Simulation summary

Calculations on InSc3N4 [No. 65] (+2.4% biaxial (001) strain at constant perpendicular cell length) with LDA yield a reciprocal of the direction-averaged inverse hole effective mass of 0.348 mₑ, an E(ε) − E(0) of 20.95 meV atom⁻¹ and an avg. in-plane stress (+ = tension) of 11.54 GPa.
Calculations on ThGe2 (thorium digermanide) [No. 141] (biaxially strained by -1.5% in the (001) plane) with SevenNet-0 (machine-learned potential) yield an atomic volume of 22.9 Å^3/atom.
With GGA-PBE, we obtain for Ag3ZrB2 [No. 191] an E_f of 0.56 eV atom⁻¹.
Calculations on CoCuBaAs2 [No. 22] with GGA-PBEsol yield an atomic volume of 19.6 Å^3/atom.
Calculations on TaP (tantalum monophosphide) [No. 187] with BLYP yield an electronic density of states near the Fermi level (within about 0.2 eV) of 0.173 states/eV per atom and a ⟨vF⟩ of 3.727 10⁵ m/s.
With GGA-PBEsol, we obtain for Ti3GeO8 [No. 6] (uniaxial strain ∥ [010]: +1%) an atomic volume of 16.2 Å^3/atom.
With GGA-PBE, we obtain for rock-salt germanium carbide a bulk elastic modulus of 152 GPa.
Calculations on nitratine (NaNO3) [R-3c] (at 6 GPa) with r²SCAN (remark: doubtful) yield an average electron effective mass of 2.80 mₑ.
With GGA-PBE, we obtain for ScInN2 [R-3m] an average electron effective mass of 0.42 mₑ.
With r²SCAN, we obtain for Co2NiSe4 [No. 227] (in the NiCo2S4 lattice) an electronic density of states near the Fermi level (within about 0.4 eV) of 0.344 states/eV per atom.
Calculations on γ-cuprous iodide (biaxially strained by -2.25% in the (111) plane) with PBEsol+D3 yield a reciprocal of the direction-averaged inverse hole effective mass of 0.433 mₑ, an E(ε) − E(0) of 6.229 meV atom⁻¹ and an avg. in-plane stress (+ = tension) of -1.742 GPa. Experiment gives unstrained CuI (γ, F-43m) a hole mass of 1.4 m_e.
Calculations on Mg2ZnCl6 [C2/m] with PBE+D3(BJ) yield a GH of 12.62 GPa, a Hill-averaged Young's modulus of 32.10 GPa and a polycrystalline Poisson's ratio ν (Hill average) of 0.271.